Computed values

With PET-MAD-S 1.6 (machine-learned potential), we obtain for orthorhombic calcium titanium oxide (+1% strain along [001], no Poisson relaxation) an elastic strain energy of 1.097 meV atom⁻¹ and a longitudinal stress in uniaxial tension (+) or compression (−) of 3.102 GPa.
Calculations on a sheet of VSnSe4 (+0.75% biaxial strain in its plane) with PET-OMat-S (machine-learned potential) yield an elastic strain energy of 0.944 meV atom⁻¹ and a mean normal membrane stress (tension positive) of 0.497 N/m.
Calculations on orthorhombic BaPbTi<sub>2</sub>O<sub>6</sub> (space group Pmm2, #25) (+3% isotropic strain within the (001) plane) with PBEsol yield a reciprocal of the direction-averaged inverse hole effective mass of 0.898 mₑ, an elastic strain energy of 17.10 meV atom⁻¹ and an average in-plane stress (tensile positive) of 7.336 GPa.
Calculations on beta-silicon nitride (+2.25% isotropic strain within the (0001) plane) with PBEsol (remark: doubtful) yield a conduction-band effective mass of 0.81 mₑ. In the lab, Si3N4 (amorphous) shows an electron mass of 0.5 m_e (film, approximate value).
Calculations on YScAlN3 (space group P3m1) with GW (G0W0@PBE) yield a theoretical band gap E<sub>g</sub> of 0.97 eV.
With LDA, we obtain for orthorhombic PbCdTe<sub>2</sub> (space group Pmn2<sub>1</sub>, #31) (remark: doubtful) a conduction-band effective mass of 0.59 mₑ.
With PBE+D3(BJ), we obtain for PbHgS2 (space group R3m) (remark: without LO-TO splitting) a highest Γ-point phonon frequency of 240 1/cm.
Calculations on TaMo2N3 (space group P-6m2) (+1% uniaxial strain along [0001]) with PBEsol yield a ⟨ε<sub>⊥</sub>⟩ of -0.257 %.